Calculations on gaseous BeCl2⁻ (doublet, anion of: beryllium dichloride) with ωB97X-D3(BJ) yield a Hirshfeld partial charge on beryllium of -0.18 e, a Hirshfeld charge q(Cl) per atom of -0.41 e, a Hirshfeld spin density on Be of 0.83 and a Hirshfeld spin population ρ_spin of each Cl of 0.09.